1. InGa3B2P6 in C2: r²SCAN average nearest-neighbor distance around B (CN = 4) 2.030 angstrom